Simulation summary

compound; symmetry; case; functional; mean nearest-neighbour distance [Å]; shortest Sc–neighbor distance in the first coordination shell [Å]; longest Sc–neighbour distance in the first coordination sphere [Å]
Y3Sc2AlN6; Cm, monoclinic; biaxially strained by +1.6% in the (100) plane, cell otherwise fixed; r²SCAN; 2.236; 2.192; 2.413